Simulation summary

compound; case; functional; nearest-neighbor distance averaged over all atoms [angstrom]; separation of the outermost nuclei along the surface normal [angstrom]; minimum distance d_min from a substitution site to any atom in the rest of the slab [angstrom]
W3Ge2Si4; slab cut parallel to the (100) plane, ~12 Å slab cut parallel to {112} of the tetragonal parent structure, with V occupying the outermost Si sites; LDA; 2.487; 11.00; 2.380